When SiO2 in I4/mmm is calculated with DFT-PBEsol, the cell parameter a is 8.977 angstrom, the cell parameter along the c axis is 5.255 angstrom, the volumetric mass density is 1.885 g/cm³ and the mean nearest-neighbor separation is 1.610 angstrom. Experiment gives SiO2 (amorphous, fused quartz) a density of 2200 kg/m³ (298 K).
When Al2AsP in P-4m2 is calculated with GFN1-xTB (tight binding), the lowest Γ-point phonon frequency excluding acoustic modes (imaginary reported as negative) is 85.90 cm⁻¹.